Within GFN1-xTB (tight binding), a neutral S monovacancy (site 3 of 10) in NbS10W4 (space group Cm, monoclinic) (supercell size: 30 atoms) is found to have a D(E) averaged from about 0.4 eV below to about 0.4 eV above EF of 0.399 states/eV per atom.

A neutral Sn monovacancy (site 3 of 3) in Ba2Ir3RhSn4 (space group P-4m2, tetragonal) (supercell size: 30 atoms) was studied in r2SCAN+SOC, where its D(E) averaged from about 0.4 eV below to about 0.4 eV above EF equals 0.543 states/eV per atom.

Within DFT-PBEsol, a neutral Hf monovacancy in HfMoNiTi (space group P4mm, tetragonal) (supercell size: 32 atoms) is found to have a D(E) averaged from about 0.4 eV below to about 0.4 eV above EF of 0.926 states/eV per atom.

Within DFT-PBEsol, Hg substituting for Al (11-fold site) in delta-Al3Ni2 (space group P-3m1) (1 in 18) is found to have a D(E) averaged from about 0.4 eV below to about 0.4 eV above EF of 0.312 states/eV per atom.

Within DFT-r2SCAN, a neutral Pt-on-Fe antisite (site 2 of 2) in Fe2Pt (space group Pnma) (24-atom cell) is found to have a D(E) averaged from about 0.4 eV below to about 0.4 eV above EF of 0.624 states/eV per atom, a degree of spin polarisation around EF of -60.00 %, a total spin moment per cell of 48.55 μ_B and a largest single-site spin moment (m_max) of 3.207 μ_B.

Within AM05, Hf incorporated on the Cr sublattice in C15 Cr2Nb (space group Fd-3m, cubic) (6.25% Hf doping) is found to have a D(E) averaged from about 0.4 eV below to about 0.4 eV above EF of 1.010 states/eV per atom.

Ba2Pd4ScSn3 (space group P-4m2, tetragonal) was studied in DFT-r2SCAN, where its D(E) averaged from about 0.4 eV below to about 0.4 eV above EF equals 0.612 states/eV per atom.

Within DFT-r2SCAN, a neutral Rh vacancy in Mn2RhGa (space group F-43m) (32-atom cell) (remark: not the ground state) is found to have a D(E) averaged from about 0.4 eV below to about 0.4 eV above EF of 0.435 states/eV per atom, a degree of spin polarisation around EF of -10.43 %, a total spin moment per cell of 62.41 μ_B and a largest single-site spin moment (m_max) of 3.920 μ_B.

Sc5P4Se (space group I4/m) was studied in DFT-PBEsol, where its D(E) averaged from about 0.4 eV below to about 0.4 eV above EF equals 0.207 states/eV per atom.

A neutral Rh monovacancy in Rh4Si3Sr (space group P4/mmm, tetragonal) (supercell size: 32 atoms) was studied in HSE12s, where its D(E) averaged from about 0.4 eV below to about 0.4 eV above EF equals 0.321 states/eV per atom.

Ag2Zn7 (space group P-31m, trigonal) was studied in DFT (LDA), where its D(E) averaged from about 0.4 eV below to about 0.4 eV above EF equals 0.290 states/eV per atom.

A neutral Cu-on-Si antisite (next to 2 Cu, 4 Hf, 1 Si and 2 Ti) in Cu4Hf2Si4Ti (space group C2/m, monoclinic) (supercell size: 33 atoms) was studied in r2SCAN+rVV10, where its D(E) averaged from about 0.4 eV below to about 0.4 eV above EF equals 0.382 states/eV per atom.

Within DFT-r2SCAN, Ca incorporated on the La sublattice in GaLaMgPd2 (space group I-4m2, tetragonal) (sublattice concentration 1/5) is found to have a D(E) averaged from about 0.4 eV below to about 0.4 eV above EF of 0.520 states/eV per atom.

Within DFT-PBEsol, GeSbV6 (space group Pm-3, cubic) is found to have a D(E) averaged from about 0.4 eV below to about 0.4 eV above EF of 1.143 states/eV per atom.

Mo incorporated on the Sc sublattice in AsSSc2 (space group R-3m, rhombohedral) (sublattice concentration 1/14) was studied in DFT-r2SCAN, where its D(E) averaged from about 0.4 eV below to about 0.4 eV above EF equals 0.359 states/eV per atom.

Within DFT-r2SCAN, MnFePt2Ni8 (space group C2/m) is found to have a D(E) averaged from about 0.4 eV below to about 0.4 eV above EF of 0.761 states/eV per atom, a degree of spin polarisation around EF of -59.94 %, a VRH shear modulus G of 100.0 GPa, a Young's modulus E in the Hill approximation of 258.8 GPa, a largest single-site spin moment (m_max) of 3.821 μ_B and an energy of mixing ΔE_mix (reference states: MnPtNi4 and FePtNi4, both in space group Cmmm) of -2.798 meV atom⁻¹.

Within HSE12, ZrRh5Si (space group P4/mmm) is found to have a D(E) averaged from about 0.4 eV below to about 0.4 eV above EF of 0.475 states/eV per atom.

Within HISS, In incorporated on the Ga sublattice in Al3Co3Ga (space group R-3m, rhombohedral) (sublattice concentration 1/4) is found to have a D(E) averaged from about 0.4 eV below to about 0.4 eV above EF of 0.275 states/eV per atom, a degree of spin polarisation around EF of 1.11 %, a total spin moment per cell of 10.52 μ_B and a largest single-site spin moment (m_max) of 1.032 μ_B.

Au incorporated on the Pt sublattice (site 1 of 5) in NbPt12Zn3 (space group P4/mmm, tetragonal) (sublattice concentration 1/24) was studied in DFT-r2SCAN, where its D(E) averaged from about 0.4 eV below to about 0.4 eV above EF equals 0.617 states/eV per atom.

Within DFT-PBEsol, CaCoS2 (space group Pmmn) is found to have a D(E) averaged from about 0.4 eV below to about 0.4 eV above EF of 0.503 states/eV per atom.

A neutral Sc monovacancy (next to 4 Ag and 9 Sc) in AgRuSc4 (space group P4/mmm, tetragonal) (supercell size: 24 atoms) was studied in DFT-PBEsol, where its D(E) averaged from about 0.4 eV below to about 0.4 eV above EF equals 1.038 states/eV per atom.

A neutral Ni-on-Ge antisite in GeNiPt (space group P4/nmm, tetragonal) (supercell size: 24 atoms) was studied in HSE12s, where its D(E) averaged from about 0.4 eV below to about 0.4 eV above EF equals 0.182 states/eV per atom, its degree of spin polarisation around EF equals -13.03 %, its total spin moment per cell equals 2.21 μ_B and its largest single-site spin moment (m_max) equals 1.634 μ_B.

Sc substituting for Sn (10-fold site) in Pt2Sn3 (space group P63/mmc) (4.17% Sc) was studied in HSE12s, where its D(E) averaged from about 0.4 eV below to about 0.4 eV above EF equals 0.262 states/eV per atom.

La4Ni3Pt (space group Pmm2, orthorhombic) was studied in SOGGA, where its D(E) averaged from about 0.4 eV below to about 0.4 eV above EF equals 0.801 states/eV per atom.

Within DFT-r2SCAN, Ni incorporated on the Rh sublattice in AlCuRhSc (space group F-43m, cubic) (sublattice concentration 1/8) is found to have a D(E) averaged from about 0.4 eV below to about 0.4 eV above EF of 0.513 states/eV per atom.

Within HSE12s, In5PdZr (space group P4/mmm, tetragonal) is found to have a D(E) averaged from about 0.4 eV below to about 0.4 eV above EF of 0.382 states/eV per atom.

Within vdW-DF2, Cu2GaZr5 (space group I4/mmm, tetragonal) is found to have a D(E) averaged from about 0.4 eV below to about 0.4 eV above EF of 0.850 states/eV per atom.

A neutral vanadium-on-Ru antisite in RuTiV2 (space group F-43m, cubic) (supercell size: 32 atoms) was studied in DFT-r2SCAN, where its D(E) averaged from about 0.4 eV below to about 0.4 eV above EF equals 1.194 states/eV per atom.

A neutral H interstitial in LaMg10Pd2 (space group P-1, triclinic) (supercell size: 26 atoms) was studied in r2SCAN+SOC, where its D(E) averaged from about 0.4 eV below to about 0.4 eV above EF equals 0.455 states/eV per atom.

Cr4Te8V (space group P-3m1, trigonal) was studied in TM, where its D(E) averaged from about 0.4 eV below to about 0.4 eV above EF equals 0.488 states/eV per atom, its degree of spin polarisation around EF equals 63.83 % and its largest single-site spin moment (m_max) equals 2.976 μ_B.

Within vdW-DF2, a neutral C interstitial in GeW3 (space group Pm-3n, cubic) (supercell size: 32 atoms) is found to have a D(E) averaged from about 0.4 eV below to about 0.4 eV above EF of 0.493 states/eV per atom.

Within DFT-HSE06, CaLa3Se4 (space group Cmmm) is found to have a D(E) averaged from about 0.4 eV below to about 0.4 eV above EF of 0.406 states/eV per atom.